* Fr₂HgTe₂ (space group C2/m): r2SCAN+rVV10 Hg–Te nearest-neighbor distance 2.62 Å, Fr–Te nearest-neighbor distance 3.95 Å
* BaZn2In2 (space group I4/mmm): r²SCAN Zn–In nearest-neighbor distance 2.75 Å, Ba–In nearest-neighbor distance 3.66 Å
* Mg2Si2AsP3 (space group C2): r²SCAN Si–P nearest-neighbor distance 2.25 Å, Si–As nearest-neighbor distance 2.35 Å, Mg–P nearest-neighbor distance 2.54 Å
* TiTa5Nb4 (space group C2/m): r²SCAN Ta–Nb nearest-neighbor distance 2.82 Å, shortest Nb–Nb distance 2.83 Å, shortest Ta–Ta distance 2.84 Å, Ti–Ta nearest-neighbor distance 2.86 Å
* NaLi5At6 (space group C2/m): r2SCAN+rVV10 Li–At nearest-neighbor distance 3.02 Å, Na–At nearest-neighbor distance 3.20 Å
* V3P6O20 (space group C2221): r2SCAN+U P–O nearest-neighbor distance 1.48 Å, V–O nearest-neighbor distance 1.88 Å
* Ba₃Pt₂Bi₇ (space group P2/m): r2SCAN+rVV10 Pt–Bi nearest-neighbor distance 2.73 Å, shortest Bi–Bi distance 3.06 Å, Ba–Bi nearest-neighbor distance 3.57 Å, Ba–Pt nearest-neighbor distance 3.66 Å
* Y2Al3 (space group Immm): r²SCAN shortest Al–Al distance 2.63 Å, Y–Al nearest-neighbor distance 3.14 Å
* Y₃Pt₂Si₃ (space group Cmcm): r²SCAN Pt–Si nearest-neighbor distance 2.47 Å, Y–Pt nearest-neighbor distance 2.96 Å, Y–Si nearest-neighbor distance 2.97 Å
* Zr₂Ti₃Ir (space group P6₃/mmc): r²SCAN Ti–Ir nearest-neighbor distance 2.60 Å, shortest Zr–Zr distance 3.00 Å
* La₂Ni₄AgAs₃ (space group P-4m2): r²SCAN Ni–As nearest-neighbor distance 2.35 Å, Ni–Ag nearest-neighbor distance 2.47 Å, La–Ni nearest-neighbor distance 3.14 Å
* MoFe₁₁C₄ (space group P1): r²SCAN Fe–C nearest-neighbor distance 1.98 Å, Mo–C nearest-neighbor distance 2.10 Å
* La₆CoI₁₀ (space group P-1): r2SCAN+rVV10 La–Co nearest-neighbor distance 2.64 Å, La–I nearest-neighbor distance 3.16 Å
* TaNb3Cr8 (space group P3m1): r²SCAN shortest Cr–Cr distance 2.40 Å, Nb–Cr nearest-neighbor distance 2.84 Å, Ta–Cr nearest-neighbor distance 2.84 Å
* RbSrTiF6 (space group Imma): r2SCAN+U Ti–F nearest-neighbor distance 1.95 Å, Sr–F nearest-neighbor distance 2.36 Å, Rb–F nearest-neighbor distance 2.87 Å
* CsOs(PO₄)₂ (space group P-3): r²SCAN P–O nearest-neighbor distance 1.48 Å, Os–O nearest-neighbor distance 1.94 Å, Cs–O nearest-neighbor distance 3.14 Å